Calculated properties

Task: estimate the GFN1-xTB (tight binding) result for 2H-SiC (P6₃mc, #186) (from an initial WZ structure).
Answer: relative energy E_rel (reference: R3m structure) 28.69 meV/atom